{"compound": "Bi₂Se₃(0001) [R3̄m] on top of LiI(111) [Fm3̄m]", "method": "r²SCAN+rVV10 with HSE06 band edges", "valence band offset Ev(Bi₂Se₃) − Ev(LiI) [eV]": -0.244, "conduction band offset Ec(Bi₂Se₃) − Ec(LiI) [eV]": -4.99}
{"compound": "R-3m CaCN2(01-12) on Fm-3m CaSe(100)", "method": "r²SCAN+rVV10 with HSE06 band edges", "valence band offset Ev(CaCN₂) − Ev(CaSe) [eV]": -1.12, "conduction band offset Ec(CaCN₂) − Ec(CaSe) [eV]": 0.883}
{"compound": "WSe₂(0001) [P6₃/mmc] on top of BaAu₂O₄(110) [I4₁/a]", "method": "r²SCAN+rVV10 with HSE06 band edges", "valence band offset Ev(WSe₂) − Ev(BaAu₂O₄) [eV]": 0.406, "conduction band offset Ec(WSe₂) − Ec(BaAu₂O₄) [eV]": -1.18}
{"compound": "ZrSe₂(0001) [P3̄m1] on top of InGaN₂(010) [Pmc2₁] [wurtzite (10-10)]", "method": "r²SCAN+rVV10 with HSE06 band edges", "valence band offset Ev(ZrSe₂) − Ev(InGaN₂) [eV]": 0.318, "conduction band offset Ec(ZrSe₂) − Ec(InGaN₂) [eV]": -0.431}
{"compound": "BN(0001) [P6₃/mmc] on top of RbSmSe₂(0001) [R3̄m]", "method": "r²SCAN+rVV10 with HSE06 band edges", "remark": "4f levels left out", "valence band offset Ev(BN) − Ev(RbSmSe₂) [eV]": -4.32, "conduction band offset Ec(BN) − Ec(RbSmSe₂) [eV]": -1.31}
{"compound": "BeF₂(101̄1) [P3₁21] on top of Si(110) [Fd3̄m]", "method": "r²SCAN+rVV10 with HSE06 band edges", "valence band offset Ev(BeF₂) − Ev(Si) [eV]": -6.80, "conduction band offset Ec(BeF₂) − Ec(Si) [eV]": 3.15}
{"compound": "CaCd₂As₂(101̄1) [P3̄m1] on top of InP(100) [F4̄3m]", "method": "r²SCAN+rVV10 with HSE06 band edges", "valence band offset Ev(CaCd₂As₂) − Ev(InP) [eV]": 0.546, "conduction band offset Ec(CaCd₂As₂) − Ec(InP) [eV]": 0.0692}
{"compound": "BeTe(100) [F4̄3m] on top of SrO₂(001) [I4/mmm]", "method": "r²SCAN+rVV10 with HSE06 band edges", "valence band offset Ev(BeTe) − Ev(SrO₂) [eV]": 2.57, "conduction band offset Ec(BeTe) − Ec(SrO₂) [eV]": 0.247}
{"compound": "CuBr(110) [F4̄3m] on top of CaF₂(110) [Fm3̄m]", "method": "r²SCAN+rVV10 with HSE06 band edges", "valence band offset Ev(CuBr) − Ev(CaF₂) [eV]": 4.60, "conduction band offset Ec(CuBr) − Ec(CaF₂) [eV]": -2.71}
{"compound": "CaMg₂Sb₂(0001) [P3̄m1] on top of Ge(111) [Fd3̄m]", "method": "r²SCAN+rVV10 with HSE06 band edges", "valence band offset Ev(CaMg₂Sb₂) − Ev(Ge) [eV]": -0.172, "conduction band offset Ec(CaMg₂Sb₂) − Ec(Ge) [eV]": 0.331}
{"compound": "ScPO₄(100) [I4₁/amd] on top of GeTe(112̄0) [R3m]", "method": "r²SCAN+rVV10 with HSE06 band edges", "valence band offset Ev(ScPO₄) − Ev(GeTe) [eV]": -4.31, "conduction band offset Ec(ScPO₄) − Ec(GeTe) [eV]": 1.69}
{"compound": "R-3m Bi2Se3(0001) on P-3m1 BaMg2As2(0001)", "method": "r²SCAN+rVV10 with HSE06 band edges", "valence band offset Ev(Bi₂Se₃) − Ev(BaMg₂As₂) [eV]": -1.08, "conduction band offset Ec(Bi₂Se₃) − Ec(BaMg₂As₂) [eV]": -2.44}
{"compound": "TcP₃(100) [Pnma] on top of Zn₃Mo₂O₉(001) [P2₁/m]", "method": "r²SCAN+rVV10 with HSE06 band edges", "valence band offset Ev(TcP₃) − Ev(Zn₃Mo₂O₉) [eV]": 2.09, "conduction band offset Ec(TcP₃) − Ec(Zn₃Mo₂O₉) [eV]": -1.37}
{"compound": "P42/mcm AgTaF6(001) on Pnma LaBO3(101)", "method": "r²SCAN+rVV10 with HSE06 band edges", "valence band offset Ev(AgTaF₆) − Ev(LaBO₃) [eV]": -1.04, "conduction band offset Ec(AgTaF₆) − Ec(LaBO₃) [eV]": -2.58}
{"compound": "Sr₂Si(100) [Pnma] on top of CdTe(110) [F4̄3m]", "method": "r²SCAN+rVV10 with HSE06 band edges", "valence band offset Ev(Sr₂Si) − Ev(CdTe) [eV]": 0.978, "conduction band offset Ec(Sr₂Si) − Ec(CdTe) [eV]": 0.479}
{"compound": "P-3m1 MgBr2(0001) on F-43m GaP(110), fit 3", "method": "r²SCAN+rVV10 with HSE06 band edges", "valence band offset Ev(MgBr₂) − Ev(GaP) [eV]": -2.22, "conduction band offset Ec(MgBr₂) − Ec(GaP) [eV]": 1.03}